First-principles data

MgO in Fm-3m, N on O's site next to Ti on Mg's site, charge 0, spin 1/2, about C4v symmetry, nucleus: Mg with 5 O at 2.09 to 2.14 Å and 1 N at 2.12 Å, 2.91 Å from the atom with the most spin, mean of 4 alike by DD-PBE0 on HSE06 geometries (remark: the isotropic part lacks core polarization) -> ²⁵Mg isotropic hyperfine coupling constant 0.31 MHz, b(²⁵Mg) = (A∥ − a)/2 -0.18 MHz